Computed values

Compound  Case  Method  Remark  Result
α-cristobalite SiO2(101) with 4.9 single silanols per nm²  band of the Si-O stretch of O bonded to Mo and Si (mixed with the Mo-O stretch of O bonded to Mo and Si; one mode per cell) at the reacting site after the step O-MoOCl3* + NH3 → O-MoOCl2(NH2)* + HCl (earlier: MoOCl4 binds at O-H and loses Cl as HCl), 1.6 nm² cell  r²SCAN+rVV10  not checked against measurements; the product may have lower forms  per-cell infrared absorption intensity for light polarized normal to the surface 730 km/mol
Si monovacancy near the interface between SiO2 and Si(111)  4.7 Å from interface 2 into the Si, bonded to 4 Si atoms  HSE  one site in one model; one charge is only metastable; a nearby site is lower; a lower state of another sort isn't counted; includes a wider rearrangement of the stack; its rebonding leaves an atom further out short of a bond; not converged with the cell's size; this method missed its lab check; includes rebonding  vertical (Franck–Condon) transition level from charge state +2 to +1, above EV of Si 0.07 eV; Franck-Condon shift in the final state of the +2 → +1 charge transition 0.28 eV; mass-weighted distortion ΔQ (+2/+1) 14.0 amu^½ Å